[HSE06] Nb2CN (Pmmn): theoretical band-gap energy = 0.00 eV
[r2SCAN+D3(BJ)-ATM] Na2AlGaTe4 (I-42m) (remark: doubtful): average high-frequency dielectric constant = 7.368, directionally averaged long-wavelength refractive index = 2.714